Computed values

Ti<sub>3</sub>Sn in Pm-3m, cubic, -0.8% biaxial strain in the (001) plane / PBEsol (remark: doubtful) / ⟨v<sub>F</sub>⟩ 1.914 10⁵ m/s